First-principles data

rhombohedral VTiZr$_{2}$N$_{4}$ (R3m), Ni$_\text{V}$ center, substituted fraction x = 1/4 by r2SCAN+rVV10 (remark: doubtful: the cells may differ in a second way, such as a distortion that only some of them made, so their differences needn't come from the stated change) → density of states within about 0.4 eV of the Fermi level 0.417 states/eV per atom
monoclinic Al$_{3}$Ga$_{5}$P$_{6}$As$_{2}$ (Cm), C$_\text{P}$ center (site 4 of 6), substituted fraction x = 1/12 by PET-MAD-S 1.6 (machine-learned potential) → substitution energy 2.57 eV